Calculations on the (11-20) surface of SrMgPt2Si2 (P-3m1) (8.5 Å film) with PBEsol yield a WF of 3.87 eV.
Calculations on an ordered Mg0.4Zn0.6S(1 0 0) slab (No. 119) (3.9 Å thick layer) with HISS yield a calculated E_g^dir of 4.610 eV.
Calculations on the H_i^0 defect in RbCrCl3 (No. 15) (cell size N_atoms = 40) with r2SCAN (remark: not the ground state) yield a cell spin magnetic moment of 31 μB and a largest on-site spin moment of 3.578 μB.
With mBEEF, we obtain for a monoclinic wolframite ScNbO4(0 1 0) slab (17.0 Å thick layer) (remark: doubtful: it includes the strain energy of another functional's geometry) an E_surf of 0.88 J/m².
Calculations on P substituting for C in ScZrSnC (P-6m2) (1 in 8) with r2SCAN yield an energy of substitution of -0.48 eV.
With HSE06, we obtain for a Zr2PdSi2(1 0 0) slab (No. 71) (5.7 Å thick layer) an average DOS within approximately ±0.2 eV of the Fermi level of 0.451 states/eV per atom.
With MACE-MPA-0 (machine-learned potential), we obtain for the V_C^0 defect in K2MgC2O6 (No. 166) (44-atom cell, chemical potentials of the pure elements) a formation energy E_f of 9.79 eV.
Calculations on Ge substituting for Sb in Ga6As5Sb (P3m1) (1 in 4) with r2SCAN+D3(BJ)-ATM (remark: doubtful: the moment doesn't fit the electron count, so bands are partly filled on this k-mesh) yield a calculated HOMO-LUMO gap of 0.000 eV.